{"formula": "antiperovskite SnCa₃O", "sg": "#221", "case": "-0.75% [111] uniaxial strain", "xc": "DFT-r2SCAN", "remark": "doubtful: the gap is so narrow that the bands may be crossed or inverted", "computed direct band gap [eV]": 0.136}